Calculated properties

Q: What does DD-PBE0 on HSE06 geometries give for Sc on Ga's site next to Zn on Ga's site in wurtzite GaN (P63mc) (charge 0, spin 1/2, about Cs symmetry, nucleus: Ga with 4 N at 1.93 to 1.96 Å, 1.95 Å from the atom with the most spin)?
A: The e²qQ/h for ⁶⁹Ga is 12.2 MHz and the spin-up minus spin-down electron count in the atom's Voronoi cell is -0.005 electrons.